Computed values

Q: What does r2SCAN+U give for monoclinic lanthanum manganese oxide LaMnO4 [P21/c, no. 14] (evaluated at temperature T = 300 K)?
A: The frequency at 50% cumulative lattice thermal conductivity is 52 1/cm and the frequency at 90% cumulative lattice thermal conductivity is 185 1/cm.

Q: What does r2SCAN+U give for tetragonal chromium zirconium tantalum oxide CrZrTaO6 [P42nm, no. 102] (evaluated at temperature T = 600 K)?
A: The frequency at 50% cumulative lattice thermal conductivity is 77 1/cm and the frequency at 90% cumulative lattice thermal conductivity is 234 1/cm.

Q: What does r²SCAN give for CuSc5Se8 [F-43m] (at 600 K)?
A: The frequency at 50% cumulative lattice thermal conductivity is 34 1/cm and the frequency at 90% cumulative lattice thermal conductivity is 86 1/cm.

Q: What does r2SCAN+U give for Bi2CoRuO8 [Cmmm] (at 300 K)?
A: The frequency at 50% cumulative lattice thermal conductivity is 68 1/cm and the frequency at 90% cumulative lattice thermal conductivity is 166 1/cm.